Crystal	Space group	Theory	Colour CIELAB (L*)	Colour CIELAB (a*)	Colour CIELAB (b*)	Colour CIELAB (C*)
tetragonal ZrIr2Pd	P4/mmm, no. 123	r2SCAN	77	1	-7	7